Calculated properties

At the DFT-PBEsol level, TiVO4 (space group P21) shows an E_form of -2.8 eV atom⁻¹. At the DFT (LDA) level, ordered Sn0.25Ge0.75 (space group P3m1) shows an E_form of 0.1 eV atom⁻¹.